Formula & Symmetry & System & Method & Remark & Result \\
\hline
AlGa2P3 (11-20) & P3m1 & 5.7-Å-thick slab & PBE+D3 & - & E_vac − E_VBM 5.51 eV \\
B4P3N & P-43m & - & GFN1-xTB (tight binding) & - & bulk modulus B0 196 GPa \\
Ge5SSeTe3 & Cm & - & SevenNet-l3i5 (machine-learned potential) & without LO-TO splitting & highest phonon wavenumber at q = 0 (without LO–TO splitting) 232 cm⁻¹ \\
silver subfluoride (Ag2F) & P-3m1 & neutral interstitial F, 27-atom supercell & PBE & - & DOS near EF (about ±0.4 eV) 0.116 states/eV per atom \\
Janus PtSSe & - & two-dimensional crystal, 3 monolayers & LDA & doubtful & work function 5.78 eV \\
AlB3P4 & P-43m & - & SevenNet-l3i5 (machine-learned potential) & - & polycrystalline shear modulus in the Voigt-Reuss-Hill approximation 85.29 GPa; Hill-averaged Young's modulus 222.1 GPa; E_mix (ref. BP and AlP, both F-43m) 155.8 meV per atom; Poisson's ratio (Voigt–Reuss–Hill average) 0.302; empirically predicted hardness HV 12.88 GPa; longitudinal acoustic velocity (polycrystalline average) 10.11 km s⁻¹ \\
In4P2AsSb & Cm & (010) surface, 8.7 Å film & r²SCAN & - & E_vac − E_VBM 5.19 eV \\
NiPtCo (110) & I4mm & 3.7-Å-thick slab & r²SCAN & - & work function 5.12 eV \\
Sr2LaFeO6 & R-3 & Na substituting for Sr, 1 in 6 & PBE & - & ΔE_sub 4.09 eV \\
C & - & B substituting for C in a sheet, 1 in 32 & RPBE & doubtful: it includes the strain energy of another functional's geometry & ΔE_sub 1.17 eV \\
AlGaInAs3 (11-20) & P3m1 & 8.3-Å-thick slab & PBE & - & avg. NN distance rNN 2.502 Å; geometric slab thickness excluding atomic radii 7.166 Å; min. internuclear distance 2.455 Å \\
NbScO4 (100) & Pmn21 & 5.1-Å-thick slab & PBEsol & - & avg. NN distance rNN 1.912 Å; geometric slab thickness excluding atomic radii 5.709 Å; min. internuclear distance 1.726 Å \\
VNiP & F-43m & - & PBE & - & magnetic moment per atom 0.62 μB per atom \\
W6Ta (010) & Fmmm & 11.2-Å-thick slab & SevenNet-0 (machine-learned potential) & - & surface energy σ 3.06 J/m2 \\
Ga2AsP (010) & Cm & 5.9-Å-thick slab & rSCAN & doubtful: it includes the strain energy of another functional's geometry & surface energy σ 0.76 J/m2 \\
Na3InO2 & Pmmm & - & LDA & - & DOS near EF (about ±0.4 eV) 0.241 states/eV per atom \\